In2AlAs2Sb in P3m1 / GGA-PBEsol / formation energy per atom: -0.15 eV atom⁻¹
BiSbTe3, 2D sheet / PET-MAD-S 1.6 (machine-learned potential) / formation energy per atom: -0.20 eV atom⁻¹
SnBi2Te4 in I-4m2 / DFT-LDA / formation energy per atom: -0.12 eV atom⁻¹ [lab value: SnBi2Te4 (R-3m): formation enthalpy = -170.5 kJ/mol (298 K, EMF)]
PbTiO2Te in Pmm2 / rev-vdW-DF2 / formation energy per atom: -1.60 eV atom⁻¹
SrIn2TiO6 in R32 / BLYP / formation energy per atom: -2.14 eV atom⁻¹
Ni4NbGe3 in Pm / GGA-PBE (remark: doubtful: it includes the strain energy of another functional's geometry) / formation energy per atom: -0.21 eV atom⁻¹
CaMgF4 in P4/mmm / DFT-LDA / formation energy per atom: -3.90 eV atom⁻¹
NbTaMo2 in Fm-3m / rSCAN (remark: doubtful: it includes the strain energy of another functional's geometry) / formation energy per atom: -0.16 eV atom⁻¹
Mn6Hg2CN in P4/mmm / PET-OMat-S (machine-learned potential) / formation energy per atom: -0.04 eV atom⁻¹
Ca2AsCl in P3m1 / GGA-PBEsol / formation energy per atom: -1.65 eV atom⁻¹
Cd8STe7 in Pmmm / optB88-vdW / formation energy per atom: -0.32 eV atom⁻¹
In4P3Sb in Amm2 / GGA-PBEsol (remark: doubtful: it includes the strain energy of another functional's geometry) / formation energy per atom: -0.13 eV atom⁻¹
Na2TaNbO6 in Fm-3m / DFT-LDA (remark: doubtful: it includes the strain energy of another functional's geometry) / formation energy per atom: -2.88 eV atom⁻¹
Sb2Ga2N3As in Cm / DFT-LDA / formation energy per atom: -0.02 eV atom⁻¹
InBNP in P3m1 / PET-OMat-S (machine-learned potential) (remark: doubtful: it includes the strain energy of another functional's geometry) / formation energy per atom: 0.23 eV atom⁻¹
Sc2AlN3 in R3 / r2SCAN meta-GGA / formation energy per atom: -1.79 eV atom⁻¹